Calculated properties

DFT (r2SCAN) run on interstitial oxygen near the interface between amorphous HfO2 and the underlying amorphous InGa3Zn2O8, interface 2, 0.1 Å into a-HfO2, bonds to 1 Hf + 2 O (q = +2) and to 2 Hf + 1 In (q = -2) (remark: one site in one model; one charge is only metastable; the glass itself may hold the carrier; the same calculation in HSE06 missed its lab check) finished: Et − Ev (+1/0), a-InGa3Zn2O8 = -0.23 eV